{"formula": "amorphous InGaZnO4 quenched at 3 K/ps", "case": "O atom (bonded to 1 In, 1 Ga and 2 Zn at 1.86 to 2.18 Å), defect-free quenched configuration #6", "xc": "r²SCAN", "remark": "such values missed their lab check; a learned potential made the glass; the sign means little, as η is near 1", "nuclear quadrupole coupling constant C_Q of ¹⁷O [MHz]": -3.44, "electric field gradient asymmetry parameter": 0.94}
{"formula": "cubic diamond (carbon)", "case": "substitutional nitrogen impurity neighboring a substitutional magnesium impurity (N_C–Mg_C), charge -1, atom: Mg with 1 N at 1.81 Å and 13 C at 1.83 to 2.58 Å, part of the defect", "xc": "HSE06 ΔSCF on r2SCAN geometries", "remark": "such values missed their lab check, which had only other elements; one k-point can split like atoms by about 0.3 eV; the frozen core may make Mg's shifts 10 to 20% too large", "Mg 2p binding energy minus that of magnesium substituting for carbon in charge state -2 [eV]": 1.64}
{"formula": "amorphous oxide with a metal composition of In:Ga:Zn = 2:1:2", "case": "O atom (bonded to 1 In and 3 Zn; 3.55 Å from the defect) at two interstitial H from a split H2 (charge 0; as one H on metal and a hydroxyl; the metals nearest to either H are Zn at 1.6 Å, In at 2.7 Å, In at 2.8 Å, Zn at 2.8 Å and In at 3.1 Å)", "xc": "HSE06 on r2SCAN geometries", "remark": "such values missed their lab check; a learned potential made the glass", "nuclear quadrupole coupling constant C_Q of ¹⁷O [MHz]": 3.21}
{"formula": "gas-phase dissociative electron attachment e⁻ + GeMe2(tBu) → GeMe2⁻ + tBu", "xc": "CCSD(T)//ωB97X-D3(BJ)", "remark": "not checked against measurements", "thermodynamic energy threshold E_thr at 0 K [eV]": 1.27}
{"formula": "otherwise chlorine-covered germanium (001)-(2×1) surface", "case": "reaction GeCl4(g) → GeCl3* + Cl* (dissociative adsorption) at the two atoms of one dimer (bare Ge and bare Ge), cell cross-section 2.56 nm² parallel to the surface", "xc": "transition-state theory on r2SCAN+rVV10", "remark": "this method missed its lab check on barriers", "log10 of the gas-surface reaction rate in s⁻¹ per free site at a reactant gas pressure of 1 Torr and 300 °C": 1.7, "log10 of the gas-surface reaction rate in s⁻¹ per free site at a reactant gas pressure of 1 Torr and 400 °C": 1.7, "log10 of the gas-surface reaction rate in s⁻¹ per free site at a reactant gas pressure of 1 Torr and 500 °C": 1.6, "log10 k (s⁻¹) for barrier crossing from the adsorbed state, 300 °C": 7.6, "log10 k (s⁻¹) for barrier crossing from the adsorbed state, 400 °C": 8.3, "log10 k (s⁻¹) for barrier crossing from the adsorbed state, 500 °C": 8.8}
{"formula": "a-Al2O3/a-InGaZn4O7 stack", "case": "O atom (bonded to 3 Al at 1.92 to 2.09 Å and 1 In at 2.04 Å; bonded to the added In; 1.9 Å into the amorphous Al2O3 from the interface) at In on Al's site (charge 0; 2.1 Å into the amorphous Al2O3 from the interface) in a stack", "xc": "r2SCAN ΔSCF on HSE06 geometries", "remark": "atoms' shifts narrowly missed their lab check; one small model of the interface", "ΔBE(O 1s) vs. the interior mean of defect-free amorphous Al2O3 [eV]": -0.57}
{"formula": "Ga-Zn-O in the amorphous phase (Ga:Zn at. ratio 1:1)", "case": "Ga atom (with a share of the trapped electrons; neighbours O at 1.83, 1.87 and 1.92 Å; nearest metal Zn at 2.48 Å; 1.68 Å from the defect) at an O vacancy (charge 0; the missing O was bonded to 1 Ga and 2 Zn; nearest metals Zn at 1.4 Å, Ga at 1.7 Å, Zn at 1.9 Å, Ga at 3.1 Å and Ga at 3.4 Å)", "xc": "HSE06 ΔSCF on r2SCAN geometries", "remark": "not checked against measurements; a learned potential made the glass", "Ga 2p chemical shift in binding energy, referenced to the average of all Ga sites in the defect-free film [eV]": -0.44}
{"formula": "amorphous oxide with a metal composition of In:Ga:Zn = 2:3:1", "case": "O atom (bonded to 1 In, 2 Ga and 1 Zn; 2.79 Å from the defect) at an O vacancy with one H 4.2 Å away (charge -1; as H on metal; the missing O was bonded to 2 In and 2 Ga; the metals nearest to the vacant site are In at 1.6 Å, Zn at 1.8 Å, Ga at 1.9 Å, Ga at 3.1 Å and Ga at 3.6 Å)", "xc": "HSE06 on r2SCAN geometries", "remark": "such values missed their lab check; a learned potential made the glass; it may ionize in a larger cell; metals trap two of the electrons, and in HSE06 such forms are almost never as stable as charge +1", "nuclear quadrupole coupling constant C_Q of ¹⁷O [MHz]": -3.23}
{"formula": "RuO2 (ruthenium dioxide)", "sg": "P4_2/mnm", "case": "mode I cleavage on (001), rutile structure, cleaved between atomic layers 1.55 Å apart, both surfaces terminated by Ru and O", "xc": "r²SCAN", "remark": "alternating moments, which are left out, would lower it", "traction at a rigid opening displacement of 0.15 Å [GPa]": 31.6, "traction at a rigid opening displacement of 0.3 Å [GPa]": 44.5, "traction at a rigid opening displacement of 0.41 Å [GPa]": 46.7, "traction at a rigid opening displacement of 0.45 Å [GPa]": 46.5, "traction at a rigid opening displacement of 0.6 Å [GPa]": 42.9, "traction at a rigid opening displacement of 0.8 Å [GPa]": 34.8}
{"formula": "isolated slab with 6 metal-atom layers built from bulk antipolar Pbca Hf0.5Zr0.5O2 in the (001) orientation", "case": "orientation referred to a 10.0 × 5.2 × 5.1 Å cell, alternate Hf and Zr planes, clean slab, 2 Y replacing Hf and 1 O vacancy per 53 Å² lateral cell, dopants in the second cation plane", "xc": "r2SCAN+rVV10", "remark": "not checked against measurements; includes a lasting rearrangement of the host", "dopant-induced mean bond-vector change of cation layer 1 (layers counted from the face near the dopants) [angstrom]": 0.94, "dopant-induced mean bond-vector change of cation layer 2 (layers counted from the face near the dopants) [angstrom]": 0.90, "dopant-induced mean bond-vector change of cation layer 3 (layers counted from the face near the dopants) [angstrom]": 0.36, "dopant-induced mean bond-vector change of cation layer 4 (layers counted from the face near the dopants) [angstrom]": 0.06, "dopant-induced mean bond-vector change of cation layer 5 (layers counted from the face near the dopants) [angstrom]": 0.02, "dopant-induced mean bond-vector change of cation layer 6 (layers counted from the face near the dopants) [angstrom]": 0.01}
{"formula": "cubic yttrium oxide", "sg": "Ia-3", "case": "substitutional aluminum on the yttrium site neighboring substitutional aluminum on the yttrium site (Al_Y–Al_Y), charge +1, spin 1/2, on the Y site with 6 O at a mean 2.28 Å and the Y site with 6 O at a mean 2.28 Å, about C1 symmetry, nucleus: Y with 6 O at 2.21 to 2.50 Å, 2.5 Å from the atom with the most spin, mean of 2 alike", "xc": "r2SCAN on HSE06 geometries", "remark": "a lower, rearranged state exists; the isotropic part lacks core polarization", "isotropic HFCC of ⁸⁹Y [MHz]": 5.11, "⁸⁹Y uniaxial hyperfine constant (A∥ − a_iso)/2 [MHz]": 0.27}
{"formula": "MgZnO2, Pmc2₁ phase, with 12.5% of Zn replaced by Zr (2.6 × 10^21 cm^-3)", "case": "neutral dopants arranged periodically in an ordered alloy, fixed undoped r2SCAN cell, without spin-orbit interaction", "xc": "TASK on r2SCAN geometries", "remark": "not checked against measurements; the host is distorted throughout the cell; one dopant per cell can't show mixed charge states", "number of itinerant carriers in the host bands per dopant": 0.00}